DFT results

With DFT (r2SCAN), we obtain for AgF$_6$IrLi (space group C2/c, No. 15) a magnetization M of 0.11 μB per atom. With DFT (r2SCAN), we obtain for C$_2$Mn$_3$Sc (space group Amm2, No. 38) a magnetization M of 1.14 μB per atom. Calculations on Ba$_3$Li$_2$O$_6$Ta (space group P$\bar{3}$m1, No. 164) with DFT (r2SCAN) yield a magnetization M of 0.07 μB per atom. With DFT (r2SCAN), we obtain for AgNSc$_3$ (space group P4/mbm, No. 127) a magnetization M of 0.20 μB per atom. With DFT (r2SCAN), we obtain for C$_{15}$Cr$_5$La$_{12}$ (space group P$\bar{6}$2m, No. 189) a magnetization M of 0.00 μB per atom. With r2SCAN+rVV10, we obtain for Mn$_2$Na$_3$Te$_4$ (space group C2/c, No. 15) a magnetization M of 0.00 μB per atom. Calculations on CrO$_7$P$_2$ (space group P2$_1$, No. 4) with r2SCAN+U yield a magnetization M of 0.20 μB per atom. With DFT (r2SCAN), we obtain for GaMn (space group I4/mmm, No. 139) a magnetization M of 0.00 μB per atom. Calculations on Gd$_2$Sb$_4$Zn (space group P$\bar{4}$m2, No. 115) with r2SCAN+rVV10 yield a magnetization M of 0.00 μB per atom. With DFT (r2SCAN), we obtain for HfNNiO (space group P2$_1$/m, No. 11) a magnetization M of 0.00 μB per atom. Calculations on cubic Mn-I boracite (B$_7$IMn$_3$O$_{13}$) with r2SCAN+U yield a magnetization M of 0.00 μB per atom. With r2SCAN+U, we obtain for O$_4$PoPu (space group I4$_1$/amd, No. 141) a magnetization M of 0.67 μB per atom.